LaIr3B2 (P6/mmm), r2SCAN structure; PBEsol; mean Fermi velocity vF: 5.32 ×10⁵ m/s